DFT results

Within r²SCAN on HSE06 geometries, an O vacancy adjacent to Hf-site W in monoclinic HfO2 (P21/c) (charge -2, spin 1, on the O site with 3 Hf at a mean 2.08 Å, about C1 symmetry, nucleus: Hf with 7 O at 2.04 to 2.25 Å, 3.83 Å from the atom with the most spin) (remark: the ground state is unsure) is found to have a net spin on the atom (in its Voronoi cell) of 0.006 electrons.
Within PBEsol on HSE06 geometries, antisite Ga on the As sublattice adjacent to antisite Ga on the As sublattice in zinc-blende GaAs (charge +1, spin 1/2, about Cs symmetry, nucleus: Ga with 5 Ga at 2.38 to 2.91 Å, part of the defect, 2.91 Å from the atom with the most spin) (remark: the ground state is unsure) is found to have a net spin on the atom (in its Voronoi cell) of -0.002 electrons.
Within HSE06, a native C interstitial adjacent to Si-site Ti in 4H-SiC (4H polytype, charge +1, spin 1/2, on the quasi-cubic site of Si, about Cs symmetry, nucleus: Si with 4 C at 1.86 to 1.93 Å, 4.54 Å from the atom with the most spin) (remark: this charge is never the stable one) is found to have a net spin on the atom (in its Voronoi cell) of 0.019 electrons, a net s spin on the atom (in its PAW sphere) of 0.004 electrons, a net p spin on the atom (in its PAW sphere) of 0.009 electrons and a net d spin on the atom (in its PAW sphere) of 0.004 electrons.
Zr-site Ni in monoclinic ZrO2 (charge +1, spin 1/2, about C1 symmetry, nucleus: Ni with 6 O at 1.84 to 2.05 Å, part of the defect, 1.93 Å from the atom with the most spin) was studied in DD-PBE0 on HSE06 geometries (remark: a lower, rearranged state exists), where its net spin on the atom (in its Voronoi cell) equals -0.034 electrons.
Within r²SCAN on HSE06 geometries, an O vacancy adjacent to Hf-site Sc in HfZrO4 (hafnium zirconium oxide) (Pc) (polar orthorhombic phase, Hf and Zr in alternate (001) planes, charge +2, spin 1/2, on the O site with 2 Hf and 1 Zr at a mean 2.11 Å, about C1 symmetry, nucleus: O with 1 Hf at 2.06 Å, 1 Sc at 2.10 Å and 1 Zr at 2.20 Å, 2.72 Å from the atom with the most spin) is found to have a net spin on the atom (in its Voronoi cell) of 0.030 electrons.
Within PBEsol on HSE06 geometries, N-site P adjacent to Ga-site Mg in wurtzite GaN (P63mc) (charge 0, spin 1/2, about C3v symmetry, nucleus: P with 3 Ga at 2.23 Å and 1 Mg at 2.49 Å, part of the defect and with the most spin) is found to have a net spin on the atom (in its Voronoi cell) of 0.428 electrons.
Within r²SCAN on HSE06 geometries, Al on C's site next to N on C's site in C (Fd-3m) (charge +1, spin 1/2, about Cs symmetry, nucleus: C with 3 C at 1.49 to 1.51 Å and 1 Al at 1.79 Å, with the most spin, mean of 2 alike) (remark: probably depends on the cell's size) is found to have a net spin on the atom (in its Voronoi cell) of 0.125 electrons.
Within DD-PBE0 on HSE06 geometries, Al-site Hf adjacent to Al-site B in wurtzite AlN (P63mc) (charge 0, spin 1/2, about C1 symmetry, nucleus: Hf with 5 N at 2.06 to 2.82 Å, part of the defect and with the most spin) is found to have a net spin on the atom (in its Voronoi cell) of 0.398 electrons.
Ge-site Y in hexagonal GeO2 (charge 0, spin 1/2, about C1 symmetry, nucleus: Y with 6 O at 2.04 to 3.05 Å, part of the defect, 2.48 Å from the atom with the most spin) was studied in DD-PBE0 on HSE06 geometries (remark: a lower, rearranged state exists), where its net spin on the atom (in its Voronoi cell) equals -0.006 electrons.
Within PBEsol on HSE06 geometries, Ga-site Zn adjacent to Ga-site Hf in β-Ga2O3 (charge +1, spin 1/2, on the Ga site with 4 O at a mean 1.84 Å and the Ga site with 6 O at a mean 2.00 Å, about C1 symmetry, nucleus: Hf with 6 O at 1.97 to 2.18 Å, part of the defect, 4.7 Å from the atom with the most spin) is found to have a net spin on the atom (in its Voronoi cell) of 0.000 electrons.
Within HSE06, S on O's site next to Sn on Si's site in alpha-quartz SiO2 (P3221) (charge -1, spin 1/2, about C1 symmetry, nucleus: Si with 4 O at 1.57 to 1.63 Å, 3.37 Å from the atom with the most spin) is found to have a net spin on the atom (in its Voronoi cell) of 0.002 electrons, a net s spin on the atom (in its PAW sphere) of 0.001 electrons and a net p spin on the atom (in its PAW sphere) of 0.001 electrons.
Within DD-PBE0 on HSE06 geometries, antisite P on the In sublattice adjacent to antisite P on the In sublattice in zinc-blende InP (F-43m) (charge -1, spin 1/2, about C1 symmetry, nucleus: In with 4 P at 2.55 to 2.57 Å, 3.74 Å from the atom with the most spin) (remark: this charge is never the stable one) is found to have a net spin on the atom (in its Voronoi cell) of 0.025 electrons.